First-principles data

1. CH3C(CH)CH2(ads) → CH3C(CH)CH(ads) + H(ads) on hexagonal MoSi2(10-11) (Si termination): rev-vdW-DF2 C-H distance in the transition state (breaking bond) 1.60 Å, magnitude of the transition state's imaginary frequency (rigid slab) 687 cm-1, net Bader charge on the adsorbate in the transition state -1.80 e, zero-point correction to the forward barrier -0.14 eV
2. reaction Co(tmeda)* → Co(CH3N(CH2)CH2CH2N(CH3)CH3)* + H* on Co/Si-terminated CoSi(100), tmeda: tetramethylethylenediamine: rev-vdW-DF2 (remark: this method missed its lab check) activation barrier from the adsorbed reactant 0.52 eV
3. diffusion of the interstitial C in bulk L12 Al3Sc: r²SCAN (remark: not checked against measurements) migration barrier 1.98 eV
4. cubic GaN (F-43m, No. 216), interstitial copper at an intrinsic stacking fault on the (111) plane, charge +1: PBEsol on r2SCAN geometries (remark: not checked against measurements) segregation energy (on the lowest site in the fault, negative if bound, from the side of the polar fault on which the guest's energy is lower) 0.173 eV, segregation energy (on the lowest site near the fault, negative if bound, from the side of the polar fault on which the guest's energy is lower) 0.012 eV
5. amorphous InGaZnO_x (In/Ga/Zn molar ratio 1/1/2), metal with a share of the trapped electrons at an O vacancy holding one H (charge -1; with two electrons trapped on metals): r²SCAN (remark: such values missed their lab check; a learned potential made the glass; most sites may ionize in a larger cell; some sites include a lasting rearrangement of the glass; most sites are probably less stable than at charge +1) size of the quadrupole coupling C_Q of ⁶⁷Zn (mean over 6 sites where that is Zn) 23.2 MHz, size of the quadrupole coupling C_Q of ⁶⁷Zn (lowest of 6 sites where that is Zn) 13.1 MHz, size of the quadrupole coupling C_Q of ⁶⁷Zn (highest of 6 sites where that is Zn) 37.3 MHz, scatter (1σ) of the size of the quadrupole coupling C_Q of ⁶⁷Zn (over 6 sites where that is Zn) 8.1 MHz
6. bare Si(100), with buckled dimers (p(2×2)), reaction Si3H8 → Si2H5* + SiH3*, 1.18 nm² cell: HSE06-D3(BJ)//r2SCAN+rVV10 (remark: r2SCAN+rVV10 missed its lab check on barriers; a higher saddle may lie on the way; a lower path may exist) transition-state energy (relative to the separated reactants) -1.03 eV, largest barrier from a minimum on the path itself 1.65 eV
7. the aqueous cleavage of the Si-Cl bond of SiCl(OH)2-Cl by water, 3 further explicit waters, in pure water, associative path: PBE0-D3(BJ)/SMD//B3LYP-D4 (remark: this method missed its lab check; a structure keeps a stray imaginary mode) Gibbs energy of the second transition state relative to the separated reactants (Si-Cl breaks and H transfer, 25 °C) 19.7 kJ/mol
8. Co(0001) (clean surface), reaction AlMe2(OiPr) → AlCH3* + CH3* + C3H7O* (in which further bonds part too; AlMe2(OiPr) = isopropoxodimethylaluminium), 0.84 nm² cell: r2SCAN+rVV10 (remark: other bonds change too) Bader charge of the reacting Co atom at the transition state 0.02 e, Bader charge of the reacting Al atom at the transition state 1.97 e, Bader charge of the reacting O atom at the transition state -1.15 e
9. a-InGaZnO4 obtained at a quenching rate of 3 K ps⁻¹, In atom (with a share of the trapped electrons; neighbours O at 2.09, 2.18, 2.23 and 2.28 Å; nearest metal Zn at 2.81 Å; 1.86 Å from the defect) at an O vacancy (charge 0; the missing O was bonded to 2 In and 1 Zn; nearest metals Zn at 1.6 Å, In at 1.9 Å, In at 1.9 Å, Ga at 3.3 Å and Zn at 3.6 Å): r²SCAN (remark: a learned potential made the glass) gain of s electrons in the atom's sphere (relative to the same atom without the defect) 0.07
10. gas-phase DI channel e⁻ + SbHBr → 2e⁻ + SbBr⁺ + H: PBE0-D3(BJ)//ωB97X-D3(BJ) (remark: not checked against measurements) thermochemical threshold energy at 0 K 10.69 eV
11. gas-phase reaction GeI2 → GeI + I: ωB97M-V//PBE0-D3(BJ) (remark: spin-orbit coupling is treated only roughly) bond dissociation enthalpy at 298 K 240.2 kJ/mol, Gibbs energy of reaction at 298 K and 1 bar 206 kJ/mol, Gibbs energy of reaction at 500 K and 1 bar 183 kJ/mol, Gibbs energy of reaction at 700 K and 1 bar 159 kJ/mol
12. a-SiO2 with a surface OH coverage of 4.1 per nm², reaction O-H* + HfCl4 → O-HfCl3* + HCl at a full inhibitor layer of butyltrihydroxysilane (bound by Si(nBu)(OH)3 + H* → SiC4H11O2* + H2O; 2.8 per nm²), less one molecule per cell,, 1.45 nm² cell, gas at 10 Pa: transition-state theory on ωB97M-V//r2SCAN+rVV10 (remark: not checked against measurements; one patch of a glass that a learned potential made; the slab has a lower form; the top may be a constrained point on the way into the layer; with estimated vibrations) Arrhenius activation energy of the reaction from the adsorbed state (250 °C) 0.68 eV, log10 of the rate constant of the reaction from the adsorbed state in s⁻¹ (250 °C) 6.6, log10 of the reverse rate constant in s⁻¹ (250 °C) 8.5, log10 of the reaction probability per collision (250 °C) 0.0
13. first intermediate in the aqueous cleavage of the Si-O bond of SiF3-OPO(OH)2 (a cluster model of phosphosilicate glass) by water (helped by H3PO4), 3 further explicit waters, etchant at 1 mol/L, associative path; at this point: adduct: ωB97M-V/SMD//B3LYP-D4 Si-O Wiberg bond order (bond to the leaving group) 0.64, intrinsic atomic orbital charge on the central Si 2.06 e, intrinsic atomic orbital charge on the leaving O -0.98 e
14. a single Ag adatom on Pd(100): GGA-PBEsol (remark: the same calculation in r2SCAN+rVV10 missed its lab check on barriers) hopping diffusion barrier in the easiest direction 0.562 eV
15. rock salt AlN with Mg on 25% of the cation sites and Si on 25% of the cation sites, stress-free, one quasi-random Al24Mg12Si12N48 cell: r²SCAN (remark: the same calculation in HSE06 missed its lab check) calculated band gap (counting any defect levels) 4.3 eV
16. sapphire (Al2O3), Si_i, charge +4, no free-carrier scattering, 1e20 defects/cm³, averaged over directions: PBEsol (partly with r2SCAN force constants) + T-matrix and Boltzmann transport (remark: the same calculation in r2SCAN missed its lab check on dopants that give free carriers; the defect's scattering is probably a little low) reduction of the lattice thermal conductivity at 300 K 28 %, added thermal resistivity at 300 K 11 m K/kW